Simulation summary

Calculations on WAg12 in Im-3 with LDA yield an electronic density of states near the Fermi level (within about 0.4 eV) of 0.546 states/eV per atom.
With GGA-PBEsol, we obtain for In₂SeS in P2/m a shear sound speed (polycrystalline) of 1.873 km s⁻¹ and a ΘD (elastic) of 214.3 K.